Simulation summary

formula	space group	method	result
Ti3SbN	C2/m, No. 12	r2SCAN	CIELAB lightness L* 78; CIELAB a* (+ red, − green) 0.00; CIELAB b* (+ yellow, − blue) 3; metric chroma C*ab 3
Tl2OsF6	P-3m1, No. 164	r2SCAN shifted to the HSE06 gap	calculated absorption onset relative to the band gap 1.49 eV; lowest photon energy with direct absorption coefficient α_dir ≥ 10 μm⁻¹ 5.41 eV; absorption coefficient at 589 nm from direct transitions 0.00 per μm; theoretical maximum power conversion efficiency of a 0.5 μm thick solar cell from direct absorption 1.8 %
Na3AgU2S6	C2/m, No. 12	r2SCAN	EFG Vzz (Ag) 2.38 ×10²¹ V/m²; asymmetry parameter of the electric field gradient at Ag 0.05
La2Zr2O5Te2	I4/mmm, No. 139	HSE06	calculated Eg^dir 1.73 eV; calculated band gap with SOC 1.41 eV; calculated minimum direct band gap with spin-orbit coupling 1.41 eV
La4Ti5Si4O22	C2/m, No. 12	r2SCAN+U	valence-band effective DOS at 300 K 7e+19 cm⁻³; splitting between the top valence band and the next same-spin band 0.22 eV; depth of the opposite-spin valence-band top below the VBM 0.25 eV
CaMnP2	P4/nmm	r2SCAN	formation energy -0.87 eV atom⁻¹
Sr3Co2TaO9	C2, No. 5	r2SCAN+U	Pugh's ductility index (B/G) 1.91; longitudinal elastic wave velocity (vl) 6.16 km/s; transverse acoustic velocity 3.42 km/s; Debye sound velocity vD 3.81 km/s; ΘD 494 K; amorphous limit of the lattice thermal conductivity 1.4 W/(m·K)
Na3Ba2PaSe6	C2/m, No. 12	r2SCAN+rVV10	band center ε_4p − E_VBM of occupied Se states -1.24 eV
TbFe4Al8	I4/mmm	r2SCAN	DOS at EF 0.48 per eV per atom
Pd3Pt2Sb2	C2/m, No. 12	r2SCAN	Pd 4d PDOS per atom integrated over occupied states 9.4; centroid of the occupied Pd 4d PDOS (EF = 0) -3.21 eV; Pt 5d PDOS per atom integrated over occupied states 9.1; centroid of the occupied Pt 5d PDOS (EF = 0) -3.53 eV; Sb 5s PDOS per atom integrated over occupied states 1.6; centroid of the occupied Sb 5s PDOS (EF = 0) -10.45 eV
Pr3RuCl3	Pnma, No. 62	r2SCAN+rVV10	hydrostatic bulk modulus 44.4 GPa
K10Be4O9	P-1, No. 2	r2SCAN	effective mass of holes at 5° to the bc-plane normal 11 m0; hole mass mh at 7 degrees from [011] 28 m0